Calculated properties

| Crystal | System | Theory | Kinetic energy of SiF along the surface normal at t = 9 fs [eV] | Kinetic energy of SiF along the surface normal at t = 18.84 fs [eV] | Kinetic energy of SiF along the surface normal at t = 30.67 fs [eV] | Kinetic energy of SiF along the surface normal at t = 45.37 fs [eV] | Kinetic energy of SiF along the surface normal at t = 61.06 fs [eV] | Kinetic energy of SiF along the surface normal at t = 80.8 fs [eV] |
|---|---|---|---|---|---|---|---|---|
| fluorine-modified silicon (100) (starting surface: clean, p(2×2) asymmetric dimers, amount added: 6.8 atoms/nm²) | recoil ejection of SiF from the surface, SiF with 3 Si-Si bonds to the surface given 8.498 eV of translational energy straight out along the normal, its Si starting 1.51 Å under the highest atom, single run in a 1.18 nm² cell at 0 K | r²SCAN molecular dynamics | 7.50 | 5.35 | 3.41 | 2.57 | 2.07 | 1.52 |